Calculated properties

Task: estimate the DFT (r2SCAN) result for Sr3Al2N4 (Pnna).
Answer: shear modulus μ 49 GPa and elastic modulus (E) 126 GPa